PET-OMat-S (machine-learned potential) run on FeTiSr2O6 (P4/mmm, #123) (remark: without LO-TO splitting) finished: highest zone-center phonon = 701 cm-1